Simulation summary

Hf2ZrN [Cmmm]
functional: DFT-r2SCAN
formation energy: -1.05 eV/atom

Rb2NbCl6 (rubidium niobium chloride) [Fm-3m]
functional: DFT (LDA)
remark: doubtful: it includes the strain energy of another functional's geometry
formation energy: -1.83 eV/atom
measured: formation enthalpy -1619 kJ/mol

Y6Al2O (yttrium aluminum oxide) [Fm-3m]
functional: TM
remark: doubtful: it includes the strain energy of another functional's geometry
formation energy: -0.85 eV/atom

In2AlBAs4 [Amm2]
functional: PBEsol+D3(BJ)
remark: doubtful: it includes the strain energy of another functional's geometry
formation energy: 0.03 eV/atom